Simulation summary

Crystal, Case, Method, Remark, Minimum O(molecule)–H(surface) distance [angstrom], Q_Bader(adsorbate) [e]
"a-Si3N4 (F: 4.3 nm⁻², NH: 4.3 nm⁻²)", "tricarbonyl(2,3-dimethylbutadiene)ruthenium adsorbed, simulation cell cross-section 1.16 nm²", r2SCAN+rVV10, one patch of a glass that a learned potential made; the slab has a lower form, 2.23, 0.02
α-cristobalite SiO2(101) with a surface NH2 density of 4.9 nm⁻², "Mo(CO)6 adsorbed, simulation cell cross-section 1.63 nm²", r2SCAN+rVV10, "the slab has a lower form; the surface is metastable, as it has a lower form", 2.61, -0.04
hydroxylated rutile-type SnO2(110) with 4.7 μ1-OH and 4.7 μ2-OH per nm², "Mo(CO)6 adsorbed, simulation cell cross-section 1.29 nm²", r2SCAN+rVV10, sensitive to the slab's thickness, 2.28, -0.01